Calculated properties

Calculations on H diffusion along the coincidence interface of Rh(111) with β-Si3N4(0001) (matched at 25:3 surface cells, rotated by 30°, Si3N4 strained by 2% and 2%) with r²SCAN (remark: this method missed its lab check; an idealized interface) yield a segregation energy from its most stable site in bulk Rh (negative if bound) of -0.75 eV.